Simulation summary

Within LAK on r²SCAN geometries, an O atom (bonded to 1 Ga and 2 Zn; 3.20 Å from the defect) at interstitial H (charge -1; as H on metal; nearest metals Zn at 1.6 Å, Zn at 1.9 Å, Ga at 2.5 Å, Zn at 2.6 Å and Ga at 3.0 Å) in amorphous In-Ga-Zn-O (In:Ga:Zn = 1:1:2) (remark: such values missed their lab check; a learned potential made the glass; usually not the lowest form at this charge) is found to have a ¹⁷O C_Q of 3.69 MHz.
Within LAK on r²SCAN geometries, an O atom (bonded to 1 Ga and 2 Zn; 3.86 Å from the defect) at interstitial H (charge +1; as a hydroxyl; nearest metals Ga at 2.3 Å, Zn at 2.4 Å, Zn at 2.5 Å, Ga at 2.7 Å and Ga at 2.8 Å) in amorphous Ga-Zn-O with Ga:Zn = 1:1 (remark: such values missed their lab check; a learned potential made the glass) is found to have a ¹⁷O C_Q of 4.53 MHz.
An O atom (bonded to 1 Ga and 2 Zn at 1.81 to 1.98 Å) in amorphous Ga-Zn oxide (Ga:Zn = 1:5) (defect-free, quenched sample 6) was studied in HSE06 on r²SCAN geometries (remark: such values missed their lab check; a learned potential made the glass), where its ¹⁷O C_Q equals 4.03 MHz.
Within HSE06 on r²SCAN geometries, an O atom (bonded to 3 In and 1 Ga; 3.97 Å from the defect) at interstitial H (charge -1; as H on metal; nearest metals In at 1.8 Å, In at 2.1 Å, In at 3.1 Å, Ga at 3.3 Å and Ga at 3.3 Å) in amorphous In-Ga-O with In:Ga = 1:1 (remark: such values missed their lab check; a learned potential made the glass; usually not the lowest form at this charge; includes a lasting rearrangement of the glass) is found to have a ¹⁷O C_Q of 2.74 MHz.
An O atom (bonded to 4 In; 2.86 Å from the defect) at an O vacancy (charge 0; the missing O was bonded to 3 In and 1 Ga; nearest metals In at 1.5 Å, In at 2.4 Å, Ga at 2.5 Å, In at 2.6 Å and In at 2.8 Å) in amorphous In-Ga oxide (In:Ga = 3:1) was studied in HSE06 on r²SCAN geometries (remark: such values missed their lab check; a learned potential made the glass; it may ionize in a larger cell; includes a lasting rearrangement of the glass), where its ¹⁷O C_Q equals 3.16 MHz.
Within r2SCAN, an O atom (bonded to 3 In; 3.42 Å from the defect) at an O vacancy holding one H (charge -1; as H on metal; the missing O was bonded to 2 In and 1 Ga; nearest metals Ga at 1.9 Å, In at 2.2 Å, In at 2.3 Å, In at 3.0 Å and In at 3.6 Å) in amorphous In-Ga oxide (In:Ga = 2:1) (remark: such values missed their lab check; a learned potential made the glass; it may ionize in a larger cell; metals trap two of the electrons, and in HSE06 such forms are almost never as stable as charge +1; includes a lasting rearrangement of the glass) is found to have a ¹⁷O C_Q of 5.66 MHz and a quadrupole asymmetry parameter η of 0.46.
An O atom (bonded to 2 In, 1 Ga and 1 Zn; 3.13 Å from the defect) at an O vacancy with one H 2.1 Å away (charge -1; as H on metal; the missing O was bonded to 3 In and 1 Zn; the metals nearest to the vacant site are Zn at 1.7 Å, In at 1.7 Å, In at 2.1 Å, In at 2.6 Å and Zn at 3.6 Å) in amorphous In-Ga-Zn-O (In:Ga:Zn = 2:1:2) was studied in r2SCAN (remark: such values missed their lab check; a learned potential made the glass; it may ionize in a larger cell; metals trap two of the electrons, and in HSE06 such forms are almost never as stable as charge +1), where its ¹⁷O C_Q equals -3.45 MHz and its quadrupole asymmetry parameter η equals 0.45.
Within HSE06 on r²SCAN geometries, an O atom (bonded to 1 In and 3 Zn; 3.29 Å from the defect) at interstitial H (charge -1; as a hydroxyl; nearest metals Zn at 2.4 Å, Zn at 2.5 Å, Zn at 2.7 Å, Zn at 2.8 Å and Zn at 2.8 Å) in amorphous In-Zn-O with In:Zn = 1:5 (remark: such values missed their lab check; a learned potential made the glass; it may ionize in a larger cell; metals trap two of the electrons, and in HSE06 such forms are almost never as stable as charge +1) is found to have a ¹⁷O C_Q of -2.12 MHz.
Within HSE06 on r²SCAN geometries, an O atom (neighbours In at 2.10 Å (which has 5 O), In at 2.12 Å (4 O), Zn at 2.18 Å (4 O), In at 2.27 Å (5 O); 2.89 Å from the defect) at an O vacancy (charge 0; the missing O was bonded to 3 In and 1 Zn; nearest metals In at 1.2 Å, In at 2.2 Å, In at 2.4 Å, Zn at 2.6 Å and In at 3.6 Å) in amorphous In-Zn-O with In:Zn = 2:1 (remark: such values missed their lab check; a learned potential made the glass; it may ionize in a larger cell) is found to have a ¹⁷O C_Q of 1.91 MHz and a quadrupole asymmetry parameter η of 0.62.
Within r2SCAN, an O atom (bonded to 1 In and 2 Ga; 3.06 Å from the defect) at interstitial H (charge -1; as a hydroxyl; nearest metals In at 2.6 Å, In at 2.6 Å, Ga at 2.7 Å, Ga at 2.8 Å and Ga at 3.0 Å) in amorphous In-Ga-Zn-O (In:Ga:Zn = 1:2:1) (remark: such values missed their lab check; a learned potential made the glass; metals trap two of the electrons, and in HSE06 such forms are almost never as stable as charge +1; includes a lasting rearrangement of the glass) is found to have a ¹⁷O C_Q of 4.09 MHz and a quadrupole asymmetry parameter η of 0.58.
Within HSE06 on r²SCAN geometries, an O atom (bonded to 4 In at 2.09 to 2.29 Å) (the lower in coupling of 2 such) in amorphous In-Ga-Zn-O (In:Ga:Zn = 5:1:3) (non-defective cell, melt-quench realization 6) (remark: such values missed their lab check; a learned potential made the glass) is found to have a ¹⁷O C_Q of 1.67 MHz.
An O atom (bonded to 3 Ga; 2.86 Å from the defect) at an O vacancy (charge 0; the missing O was bonded to 1 In and 2 Ga; nearest metals Ga at 1.5 Å, Ga at 1.7 Å, In at 2.2 Å, Ga at 3.5 Å and Ga at 3.6 Å) in amorphous In-Ga-O with In:Ga = 1:5 was studied in HSE06 on r²SCAN geometries (remark: such values missed their lab check; a learned potential made the glass), where its ¹⁷O C_Q equals 6.97 MHz.
An O atom (bonded to 1 In and 3 Zn; 3.94 Å from the defect) at interstitial H (charge -1; as H on metal; nearest metals Zn at 1.7 Å, Zn at 2.0 Å, In at 2.0 Å, In at 2.8 Å and Zn at 3.3 Å) in amorphous In-Zn oxide (In:Zn = 1:2) was studied in r2SCAN (remark: such values missed their lab check; a learned potential made the glass; it may ionize in a larger cell; usually not the lowest form at this charge), where its ¹⁷O C_Q equals 1.87 MHz and its quadrupole asymmetry parameter η equals 0.70.
An O atom (bonded to 2 In and 2 Zn at 2.05 to 2.16 Å) in amorphous In-Ga-Zn oxide (In:Ga:Zn = 2:1:3) (defect-free, quenched sample 4) was studied in r2SCAN (remark: such values missed their lab check; a learned potential made the glass), where its ¹⁷O C_Q equals 1.34 MHz and its quadrupole asymmetry parameter η equals 0.33.
An O atom (bonded to 3 Ga; 3.18 Å from the defect) at an O vacancy with two H 3.5 and 4.1 Å away (charge 0; as two H on metals; the missing O was bonded to 1 In and 2 Ga; the metals nearest to the vacant site are Ga at 2.0 Å, In at 2.0 Å, Ga at 2.3 Å, In at 3.0 Å and In at 3.5 Å) in amorphous In-Ga oxide (In:Ga = 1:2) was studied in r2SCAN (remark: such values missed their lab check; a learned potential made the glass), where its ¹⁷O C_Q equals 6.38 MHz and its quadrupole asymmetry parameter η equals 0.22.
An O atom (bonded to 1 Ga and 2 Zn; 2.75 Å from the defect) at an O vacancy with one H 3.1 Å away (charge -1; as H on metal; the missing O was bonded to 3 Ga; the metals nearest to the vacant site are Ga at 1.6 Å, Ga at 2.3 Å, Ga at 2.6 Å, Ga at 3.0 Å and Zn at 3.2 Å) in amorphous In-Ga-Zn oxide (In:Ga:Zn = 1:4:1) was studied in HSE06 on r²SCAN geometries (remark: such values missed their lab check; a learned potential made the glass; it may ionize in a larger cell; metals trap two of the electrons, and in HSE06 such forms are almost never as stable as charge +1; includes a lasting rearrangement of the glass), where its ¹⁷O C_Q equals 4.17 MHz.